Computed values

r²SCAN predicts that Cu₂HgGeSe₂S₂ (C2) has an average Bader volume of Cu of 14.6 Å^3, an average Bader volume of Hg of 24.8 Å^3, an average Bader volume of Ge of 15.2 Å^3, an average Bader volume of Se of 27.4 Å^3 and an average Bader volume of S of 24.0 Å^3.

r²SCAN predicts that Li₄CdSn₂S₇ (Cc) has an average Bader volume of Li of 3.7 Å^3, an average Bader volume of Cd of 20.4 Å^3, an average Bader volume of Sn of 18.4 Å^3 and an average Bader volume of S of 34.9 Å^3.

r²SCAN gives cubic Laves phase NpRu₂ an average Bader volume of Np of 19.0 Å^3 and an average Bader volume of Ru of 16.9 Å^3.

r²SCAN predicts that Fe3Co5 (Cmmm) has an average Bader volume of Fe of 10.8 Å^3 and an average Bader volume of Co of 11.6 Å^3.

r²SCAN predicts that Sc₆SnSi₂ (Immm) has an average Bader volume of Sc of 15.7 Å^3, an average Bader volume of Sn of 40.8 Å^3 and an average Bader volume of Si of 28.3 Å^3.

r²SCAN predicts that Pt₆Al₂B (Fm3̄m) has an average Bader volume of Pt of 18.7 Å^3, an average Bader volume of Al of 6.5 Å^3 and an average Bader volume of B of 4.5 Å^3.

r2SCAN+U+rVV10 predicts that RbPbMn₂I₈ (P3̄) has an average Bader volume of Rb of 35.0 Å^3, an average Bader volume of Pb of 25.4 Å^3, an average Bader volume of Mn of 16.3 Å^3 and an average Bader volume of I of 50.8 Å^3.

r²SCAN predicts that MgPdPt₂B (P4/mmm) has an average Bader volume of Mg of 5.9 Å^3, an average Bader volume of Pd of 18.4 Å^3, an average Bader volume of Pt of 21.4 Å^3 and an average Bader volume of B of 5.6 Å^3.

r²SCAN predicts that Mg₂Au₆Sn (C2/m) has an average Bader volume of Mg of 5.7 Å^3, an average Bader volume of Au of 22.6 Å^3 and an average Bader volume of Sn of 17.6 Å^3.

r²SCAN gives Sr₃Zn₃In (Cmcm) an average Bader volume of Sr of 22.8 Å^3, an average Bader volume of Zn of 30.5 Å^3 and an average Bader volume of In of 39.4 Å^3.

r²SCAN gives Mg₄ScS₅ (I4/mmm) an average Bader volume of Mg of 5.6 Å^3, an average Bader volume of Sc of 10.9 Å^3 and an average Bader volume of S of 28.6 Å^3.

r²SCAN gives In2Ga3 (Fdd2) an average Bader volume of In of 24.2 Å^3 and an average Bader volume of Ga of 20.2 Å^3.